## MgCaLi$_{2}$Br$_{4}$Cl$_{2}$ [P1, #1]
r²SCAN+D3(BJ) results
remark: doubtful: it includes the strain energy of another functional's geometry
heat of formation: -2.15 eV/atom

## In5Ga2AsSb6 [R3m]
SOGGA results
remark: doubtful: it includes the strain energy of another functional's geometry
heat of formation: -0.04 eV/atom